First-principles data

Crystal	System	Method	Remark	Result
6-atom Ti cluster on TiN(111) terminated by a complete O layer at the positions of the next N layer	lowest-energy isomer identified, without surface reaction	DFT (PBEsol)	the same calculation in r2SCAN+rVV10 missed its lab check; its magnetic state differs between methods; an idealized termination	binding energy per atom relative to isolated adatoms (positive = bound) -0.85 eV; formation energy per atom with respect to bulk metal 0.34 eV; E_bind per atom, free-atom reference (positive = stable) 5.48 eV; fragmentation energy into adsorbed clusters of 3 and 3 atoms -1.21 eV
Sn_4 on bare Si(100)-p(2×2) featuring buckled surface dimers, no passivation	lowest-energy isomer identified, without surface reaction	rev-vdW-DF2	the same calculation in r2SCAN+rVV10 missed its lab check; may include a change of the surface itself; a cluster changed between flat and heaped in this method; the flat form isn't level	binding energy per atom relative to isolated adatoms (positive = bound) 0.40 eV; E_(N−1) + E_1 − E_N (adsorbed clusters and isolated adatom) 0.27 eV